First-principles data

DFT (r2SCAN) run on In2Nb2Ti3 in C2/m finished: E_form = -0.1 eV/atom
DFT (r2SCAN) run on Fe5Zn3 in Cmmm finished: E_form = 0.0 eV/atom
r²SCAN+rVV10 run on Sc2HfSb3 in I4/mmm finished: E_form = -0.9 eV/atom
DFT (r2SCAN) run on Ba2Au4GeSi3 in P-4m2 finished: E_form = -0.5 eV/atom
r²SCAN+rVV10 run on Ca3Y3MnSe8 in R-3m finished: E_form = -2.0 eV/atom
r²SCAN+rVV10 run on Br11Hg5Rb in C2/m finished: E_form = -0.7 eV/atom
DFT (r2SCAN) run on Pr3Tl5 in Cmcm finished: E_form = -0.5 eV/atom
r²SCAN+rVV10 run on Ba3Bi2Se6 in C2/m finished: E_form = -1.5 eV/atom